DFT results

1. orthorhombic Y$_{2}$Si in #63, (011)-oriented surface: DFT (PBEsol) vacuum work function 3.40 eV
2. cubic Ni$_{3}$CdN in #221, (310)-oriented surface, non-spin-polarized: DFT (r2SCAN) vacuum work function 4.59 eV
3. hexagonal Zr$_{7}$Co$_{3}$ in #186, (10$\bar{1}$0)-oriented surface, non-spin-polarized: DFT (r2SCAN) vacuum work function 3.54 eV
4. monoclinic Rh$_{3}$Te$_{4}$ in #12, (20$\bar{1}$)-oriented surface: RPBE vacuum work function 4.48 eV
5. cubic Ir$_{3}$Ge$_{7}$ in #229, (110)-oriented surface: DFT (r2SCAN) vacuum work function 4.46 eV
6. NiCu2 in P-3m1, (01-12) surface, no spin: DFT (PBEsol) vacuum work function 4.83 eV
7. orthorhombic NdMn$_{4}$Si$_{2}$ in #65, (130)-oriented surface: DFT (r2SCAN) vacuum work function 3.62 eV
8. monoclinic Fe$_{4}$Rh$_{3}$ in #12, (11$\bar{1}$)-oriented surface: DFT (r2SCAN) vacuum work function 4.16 eV